Simulation summary

Formula  Space group  Theory  Result
InSb₂Se  P2₁/m, monoclinic  r²SCAN+rVV10  shear modulus G 17.9 GPa; modulus of elasticity 45.3 GPa; Poisson ratio 0.27; density 6.36 g cm⁻³; bulk modulus 27.6 GPa; universal anisotropy index A^U 2.8
NH₅FeP₃O₁₀  C2/c, monoclinic  r²SCAN+U  total magnetic moment per atom 0.00 Bohr magnetons per atom
CaIn₆  P4/nbm, tetragonal  r²SCAN  free-carrier plasma frequency 4.02 eV; root mean square (RMS) electron velocity on the Fermi surface 6.74 ×10⁵ m/s; product of resistivity and mean free path 21.8 ×10⁻¹⁶ Ω m²; smallest principal plasma frequency 3.48 eV; ħω_p (max) 4.26 eV; electrical resistivity times electron mean free path (ρ·λ) for transport along the best axis 19.4 ×10⁻¹⁶ Ω m²
Na₂AgNpSe₄  P2/m, monoclinic  r²SCAN  μ0M 0.12 T; spin polarization at the Fermi level 41 %
IrPt₈  I4/mmm, tetragonal  r²SCAN  K0 270 GPa
Y₃Ag₄Zn₂  C2/m, monoclinic  r²SCAN  interband ε2 at 0.5 eV 104; interband ε2 at 0.75 eV 60; interband ε2 at 1 eV 39; interband ε2 at 1.25 eV 23; interband ε2 at 1.5 eV 18; interband ε2 at 2 eV 9.8
SrMgPt₂Al  I-4m2, tetragonal  r²SCAN  ΔHf -0.96 eV per atom
Mg₂NiZn₂  Ibam, orthorhombic  r²SCAN  Ni 3d projected DOS at the Fermi level (states/eV per Ni atom) 0.35; Zn 3d projected DOS at the Fermi level (states/eV per Zn atom) 0.006